crystal; space group; case; theory; remark; result
ScTa2Fe; P4/mmm; -; SevenNet-l3i5 (machine-learned potential); -; "arithmetic mean of the Voigt and Reuss shear moduli 23.11 GPa; Hill-averaged Young's modulus 65.81 GPa; C11 185.2 GPa; C12 133.9 GPa; C13 124.5 GPa; C33 166.9 GPa"
rock-salt KBr; Fm-3m; -; PBEsol+D3(BJ); -; hole effective mass (harmonic mean over directions) 1.274 m_0
GaAlBi2; Cm; -; MACE-MPA-0 (machine-learned potential); without LO-TO splitting; top zone-centre optical mode 246 cm-1
GeSi5C5Sn; Pm; biaxial ε_∥ = +2%, (001) plane; DFT-PBEsol; -; "lattice parameter a 5.862 Å; length of lattice vector b 3.204 Å; c-axis lattice parameter 8.176 Å; ρ_calc 4.238 g/cm3; average nearest-neighbor distance ⟨d_NN⟩ 1.967 Å; minimum first-shell distance around Ge 2.222 Å"
Fe2CoNi; P4/mmm; uniaxial strain ε = -1.5% along [100]; PET-OMat-S (machine-learned potential); -; volume 11.3 Å^3/atom
Cd5HgS3Se3; Cm; biaxial ε_∥ = +3%, (001) plane; DFT-PBEsol; -; volume 27.1 Å^3/atom
Na6CdI8; Fm-3m; -; DFT-PBEsol; doubtful; hole effective mass (harmonic mean over directions) 1.351 m_0
InAlSb2; R3m; -; PET-MAD-S 1.6 (machine-learned potential); -; ΔE_f -0.24 eV atom⁻¹